Calculated properties

| Compound | Method | Remark | Thermochemical threshold energy at 0 K [eV] |
|---|---|---|---|
| electron-induced ion-pair dissociation of gaseous InCl3(AsH3) into AsH3⁺ and InCl3⁻ | B2GP-PLYP-D3(BJ)//ωB97X-D3(BJ) | not checked against measurements | 7.91 |